compound, symmetry, system, method, remark, result
β-Si3N4 (0001) with surface densities of 6.0 nm⁻² for NH2 and 6.0 nm⁻² for NH, -, "Fe atom (in C4FeO4; bonded to 4 C, and to N of the surface) of the adsorbed product of the step Fe(CO)5 → Fe(CO)4* + CO, coverage 0.67 per nm²", PBEsol ΔSCF on r2SCAN+rVV10 geometries, "not checked against measurements; the product may have lower forms; less sure, as electrons probably drifted into a level that the hole pulls down; less sure for a transition metal in a compound", "Fe 2p3/2 XPS peak shift in binding energy, referenced to Fe with 5 bonded C neighbours in Fe(CO)5 vapour -3.06 eV"
RuTi intermetallic, Pm-3m, "tin diffusion by exchange with a vacancy, on Ti's site, paired with a vacancy of Ti", PBEsol on r2SCAN geometries, not checked against measurements; an upper bound; activation energies built on it missed their lab check, "E_m (3D) 2.68 eV; highest transition-state energy among the impurity hops, referenced to the ground-state impurity–vacancy complex 2.59 eV"
unmodified (001) face of monoclinic-phase WO3, -, "etch step NF3(g) → F (on 1 W) + NF2 (on 1 O) (NF3 breaking its N-F bond), 1.08 nm² cell", ωB97M-V//r2SCAN+rVV10, not checked against measurements, reactant adsorption energy before reaction (negative means binding) -0.47 eV; product energy with respect to the separated reactants -0.55 eV
single Si vacancy in the near-interface region of HfSiO4 on (001)-oriented Si, -, "1.8 Å into the Si from interface 1, the upper (001) face of Si against HfSiO4, at a site bonded to 4 Si", HSE06, one site in one model; the defect moves or rebonds away from this site; its rebonding leaves an atom further out short of a bond; this method missed its lab check, "Fermi contact coupling of 29Si at the atom carrying the most spin, charge state -1 -230.9 MHz"
"molybdenum interstitial in hydrogenated SiCN glass, 21 at.% hydrogen", -, Fermi level at mid-gap, HSE06 on r2SCAN geometries, not checked against measurements; the glass is a bond-switching model; no lower charge was tried; the guest binds to a flaw of the glass in some cells, charge state with the lowest formation energy 0.00 e
the reaction N2O* → NO* + N* on Rh(111) precovered with 1.3 hfac per nm², -, "1.57 nm² cell, hfac: hexafluoroacetylacetonate", harmonic transition-state theory on r2SCAN+rVV10//rev-vdW-DF2, the same calculation in rev-vdW-DF2 missed its lab check on clean surfaces' barriers; the slab's lower magnetic state isn't used, log10 of the forward rate coefficient in s⁻¹ at 200 °C 11.1; log10 of the forward rate coefficient in s⁻¹ at 300 °C 11.3; log10 of the forward rate coefficient in s⁻¹ at 400 °C 11.4; log10 of the backward rate constant in site⁻¹ s⁻¹ at 300 °C and unit coverages -6.4; decadic logarithm of the reactive sticking coefficient at 300 °C in the absence of blocking by the layer -0.1
α-gallium mononitride, -, "In(Ga)–Zn(Ga) complex, charge 0, spin 1/2, about Cs symmetry, nucleus: N with 3 Ga at 1.94 to 1.95 Å and 1 Zn at 2.13 Å, with the most spin", PBEsol on HSE06 geometries, -, a_iso(¹⁴N) 8.08 MHz; dipolar hyperfine coupling T of ¹⁴N (A∥ = A_iso + 2T) 10.3 MHz; e²Qq/h (¹⁴N) 0.81 MHz; Voronoi spin population of the atom 0.216 electrons
antiparallel bilayer of H-WTe2 on GaS in AbbA BaB stacking, -, "sites lettered from the bottom, anions in capitals, strained to a common lattice", rev-vdW-DF2, not checked against measurements; sensitive to the choice of valence shells, vertical distance between the nearest atomic planes of adjacent layers 3.312 Å
monoclinic hafnium(IV) oxide, -, "Ti(Hf)–Li(i) complex, in its lowest form at each charge", r2SCAN, not checked against measurements, "ε(0/-) − E_v 4.05 eV; shift per unit pressure of the (0/-1) defect level measured from the valence band edge, E_T − E_V 26 meV/GPa; pressure coefficient of the depth of the (0/-1) charge transition level below the conduction band edge -20 meV/GPa"
gaseous SnMe3(OiPr), -, name: isopropoxotrimethyltin, binary-encounter-Bethe (BEB) theory on Hartree-Fock orbitals with an ωB97M-V threshold, this method missed its lab check, total electron-impact ionization cross section at the peak 22.0 Å²
TiO2 (titanium(IV) oxide), P4_2/mnm, "(101) surface plane, rutile-type structure, 17.4 Å slab, relaxed in the 1×1 cell, cut between atomic planes 0.97 Å apart, with O outermost on both sides", r2SCAN, may depend on the slab's thickness; may be a surface state, ionization potential (IP) of the highest occupied state 6.93 eV
HfSiO4 (hafnium(IV) silicate), I4_1/amd, "F(O)–P(Si) complex, charge -4, C1 symmetry, atom: the defect's F, with 2 Hf and 4 O as neighbours", r2SCAN, -, "Einstein frequency along the stiffest axis (all other atoms fixed) 442 cm^-1; ν̃_E (intermediate-stiffness axis, all other atoms fixed) 386 cm^-1; lowest vibrational wavenumber from the single-atom partial Hessian (all other atoms frozen) 278 cm^-1"
zinc-blende CdTe, F-43m, Ru on Cd's site, r2SCAN+rVV10 with HSE06 band edges, "spin-orbit coupling matters here, and is left out; less sure for a partly filled d or f shell", ε(2+/+) − E_v 0.32 eV; E_c − ε(2+/+) 1.25 eV; ε(+/0) − E_v 0.71 eV; E_c − ε(+/0) 0.86 eV; ε(0/-) − E_v 1.08 eV; E_c − ε(0/-) 0.49 eV
a single Rh adatom on monolayer 1T-PtSe2, -, -, rev-vdW-DF2, the same calculation in r2SCAN+rVV10 missed its lab check on barriers, lowest hopping diffusion barrier 0.601 eV
Ga-Zn-O in the amorphous phase (Ga:Zn at. ratio 1:1), -, "O atom (bonded to 1 Ga and 3 Zn; 2.90 Å from the defect) at interstitial H (charge -1; as a hydroxyl; nearest metals Ga at 2.4 Å, Zn at 2.5 Å, Zn at 2.5 Å, Ga at 2.8 Å and Ga at 3.0 Å)", LAK on r2SCAN geometries, "such values missed their lab check; a learned potential made the glass; metals trap two of the electrons; the sign means little, as η is near 1", ¹⁷O quadrupolar coupling constant C_Q -2.20 MHz
Y/Cl co-substituted rutile TiO2 (1 Ti-site Y and 1 O-site Cl per 16 f.u.), -, "lowest arrangement found, stress-free, space group Cm", PBEsol, not checked against measurements; the rutile cell can't hold a distortion that may lower it, "lowest optical phonon frequency at q = 0 (48-atom cell, no non-analytic correction) 25 cm^-1; highest optic-mode wavenumber at the Brillouin-zone centre (cell of 48 atoms, LO–TO splitting omitted) 816 cm^-1"
wurtzite aluminium nitride, P6_3mc, "Ge(Al)–Mg(Al) complex, charge -1, spin 1/2, about C1 symmetry, nucleus: Al with 4 N at 1.86 to 1.91 Å, 3.15 Å from the atom with the most spin", HSE06, "this charge is never the stable one; rough, as it's sensitive to the k-mesh; the isotropic part lacks core polarization", smallest-magnitude principal value of the ²⁷Al hyperfine tensor 9.42 MHz; principal ²⁷Al hyperfine coupling of second-largest magnitude 9.94 MHz; aluminum-27 A-tensor principal value with the largest magnitude 13.5 MHz
Rh(CH2CHCH2)(CO)2 adsorbed on Si-terminated MnP-type RhSi(011) (axes b < a < c) precovered with 7.6 CH3 per nm², -, 1.58 nm² cell, rev-vdW-DF2, "the layer rearranges into a higher form than its reference, and a lower one may exist; the search may have missed a lower arrangement of the layer", shortest Rh–Si bond length between adsorbate and surface 2.39 Å; shortest bond from adsorbate Rh to surface Rh 2.74 Å; shortest C–Si bond length between adsorbate and surface 1.94 Å; shortest C–Rh bond length between adsorbate and surface 2.07 Å; maximum Rh–C bond distance in the adsorbate 2.29 Å; length of the longest C-C bond within the adsorbed species 1.50 Å
the aqueous cleavage of the Ge-Si bond of GeH2(SiH3)-SiH3 (a cluster model of SiGe) by F⁻, -, "4 further explicit waters, etchant at 1 mol/L, direct path with no adduct", PBE0-D3(BJ)/SMD//B3LYP-D4, this method missed its lab check; ωB97M-V's barriers for Ge and SiGe are far above those from measured etch rates, maximum Gibbs energy rise from the reactants or any minimum to a later transition state at 25 °C 173.8 kJ mol⁻¹; decadic logarithm of the Eyring–Polanyi rate per bond in s⁻¹ at 25 °C with etchant at 1 mol dm⁻³ -17.7
HfC (hafnium(IV) carbide), Fm-3m, diffusion of interstitial cobalt, r2SCAN, -, q_Bader(Co) at the transition state -0.06 e; μ(Co) at the transition state 0.95 Bohr magnetons; transition-state relaxation volume 17.2 Å3; minimum Co-C distance at the transition state 1.82 Å; minimum Co-Hf distance at the transition state 2.13 Å
In-Ga-O in the amorphous phase (In:Ga at. ratio 1:2), -, "In atom (bonded to 5 O; 3.84 Å from the defect) at an O vacancy (charge +2; the missing O was bonded to 1 In and 2 Ga; nearest metals Ga at 2.1 Å, Ga at 2.2 Å, In at 2.9 Å, In at 3.3 Å and Ga at 3.4 Å)", LAK on r2SCAN geometries, "such values missed their lab check, which had only other elements; a learned potential made the glass", C_Q(¹¹⁵In) 255 MHz
HfZrO4, Pc, "W on Hf's site next to a vacancy of O, polar orthorhombic phase, Hf and Zr in alternate (001) planes, charge +3, spin 1/2, on the O site with 2 Hf and 2 Zr at a mean 2.19 Å, about C1 symmetry, nucleus: W with 6 O at 1.81 to 2.13 Å, part of the defect and with the most spin", HSE06, "transition-metal guests' couplings missed their lab check; much of the isotropic part may be the PAW potential's error; the PAW potential made test molecules' isotropic parts too large; the orbital term is left out, and may be large; the isotropic part lacks core polarization; in a test radical the isotropic part was over 25% off the all-electron value", ¹⁸³W A-tensor principal component with the smallest absolute value -116 MHz; tungsten-183 principal hyperfine parameter (middle by magnitude) -121 MHz; largest-magnitude principal value of the ¹⁸³W hyperfine tensor -224 MHz
EtCpH adsorbed on Al/Ru-terminated RuAl(110), -, EtCpH: 1-ethylcyclopentadiene, detailed balance with unit sticking on optB88-vdW//rev-vdW-DF2, the same calculation in rev-vdW-DF2 missed its lab check on binding energies, "desorption rate constant at 200 °C, log10(k/s⁻¹) -2.7; desorption rate constant at 300 °C, log10(k/s⁻¹) 1.0; desorption rate constant at 400 °C, log10(k/s⁻¹) 3.6"
Ge(111) with a single hydrogen atom chemisorbed on each first-layer germanium atom, -, "etch step (*Ge)GeF3 + HF(g) + H2O(g) → *GeH + GeF4(g) + H2O(g) (HF breaking the last Ge-Ge back bond, with H2O as the proton's relay; once the site has reacted with 2 HF), 1.25 nm² cell", rev-vdW-DF2//r2SCAN+rVV10, not checked against measurements, combined adsorption energy E_ads of both molecules in the pre-reaction complex (negative if favourable) -0.95 eV; reaction energy ΔE at the most favourable site found (isolated reactants to isolated products) 0.35 eV
reaction Ru(C6H6)* → Ru(cyclo[CCHCHCHCHCH])* + H* on Ru(10-15), -, -, harmonic transition-state theory on rev-vdW-DF2, "this method missed its lab check on barriers; an adsorbate's ring lies on the surface, and has nearly left its metal; the barrier may be too low, as DFT didn't follow the whole path", log10 of the backward rate constant in site⁻¹ s⁻¹ at 300 °C and unit coverages 5.7
"Ga_As near the interface of Al2O3-capped, cation-terminated In0.5Ga0.5As(001)", -, "4.7 Å into the In0.5Ga0.5As from interface 2, the lower cation-terminated (001) face of In0.5Ga0.5As against Al2O3, at a site bonded to 2 Ga + 2 In", HSE06, one site in one model, "net magnetic moment (spin only) in charge state -1 1 Bohr magnetons; shortest interatomic distance from the Ga atom to a bonded neighbor, Ga, charge state -1 2.433 Å; IAO partial charge on Ga (charge state -1) -0.32 e; largest atomic Hirshfeld spin population, on In, charge state -1 0.23 Bohr magnetons"
"aluminum-doped rocksalt Zn0.67Mg0.33O, dopant site fraction 12.5%, compensating cation-vacancy site fraction 6.25%", -, "stress-free, one quasi-random Zn23Mg16Al6O48 cell", LDA, the same calculation in r2SCAN+rVV10 missed its lab check, energy relative to the wurtzite phase -36.8 meV per formula unit
reaction Al(iPr-amd)Cl* → AlCl* + iPr-amd* on Al/Cu-terminated η2-CuAl(001) (axes b < c < a), -, "iPr-amd: N,N'-diisopropylacetamidinate", r2SCAN+rVV10//rev-vdW-DF2, the same calculation in rev-vdW-DF2 missed its lab check; DFT didn't follow the whole path, forward activation barrier from the adsorbed reactant 1.53 eV
MgO, Fm-3m, "Ag on Mg's site, net spin 2 μB at charge +1 and 1 μB at charge 0", r2SCAN, such values missed their lab check, "Franck–Condon relaxation energy in charge state +1 after a vertical transition from charge state 0 0.98 eV; S (q = +1, from the q = 0 geometry) 14; effective phonon energy at charge +1, +1/0 configuration coordinate 58 meV; Franck–Condon relaxation energy in charge state 0 after a vertical transition from charge state +1 1.09 eV; S (q = 0, from the q = +1 geometry) 16; effective phonon energy at charge 0, +1/0 configuration coordinate 61 meV"
gas-phase reaction [Ga(CF3)3]2 → 2 Ga(CF3)3, -, -, a collision-limit estimate on ωB97M-V//PBE0-D3(BJ), not checked against measurements, upper limit of log10 k∞ (k∞ in s⁻¹) at 200 °C 9.5; upper limit of log10 k∞ (k∞ in s⁻¹) at 300 °C 11.2; upper limit of log10 k∞ (k∞ in s⁻¹) at 400 °C 12.4
rutile tin(IV) oxide, P4_2/mnm, "F(O)–N(O) complex, charge +1, spin 1/2, about C2v symmetry, nucleus: F with 3 Sn at 2.16 to 2.24 Å, part of the defect, 2.66 Å from the atom with the most spin", r2SCAN on HSE06 geometries, in a test radical the isotropic part was over 25% off the all-electron value, isotropic part of the fluorine-19 hyperfine coupling -34.4 MHz; axial component b of the fluorine-19 hyperfine interaction (A∥ = a_iso + 2b) 3.57 MHz
YAG (yttrium aluminium garnet), Ia-3d, Re(Y), r2SCAN, the spin is unsure, "local magnetic moment on the Re atom in charge state +2, within its PAW sphere 1.69 Bohr magnetons; local magnetic moment on the Re atom in charge state -1, within its PAW sphere 2.61 Bohr magnetons; local magnetic moment on the Re atom in charge state -2, within its PAW sphere 1.81 Bohr magnetons"